DFT results

Calculations on Cu2HgO4 in I41/a (gap: HSE06) with r2SCAN with the gap of HSE06, with independent particles yield a thickness needed to block 193 nm light to OD 3 of 71 nm, a 193 nm refractive index (RI) of the film of 1.37 and a k (film, λ = 193 nm) of 1.55.

With r2SCAN+rVV10, with independent particles, we obtain for Cu2ZnGeTe4 in #82 (gap: HSE06) a thickness needed to block 193 nm light to OD 3 of 48 nm, a 193 nm refractive index (RI) of the film of 1.67 and a k (film, λ = 193 nm) of 2.24.